Calculations on F-decorated O vacancy near the interface of amorphous HfO<sub>2</sub> on amorphous SiO<sub>2</sub> (1.5 Å from interface 1 on the amorphous SiO<sub>2</sub> side) with HISS (remark: one site in one model; the same calculation in HSE06 missed its lab check) yield a +1/-1 trap level above the valence band edge of amorphous HfO<sub>2</sub> of 5.44 eV.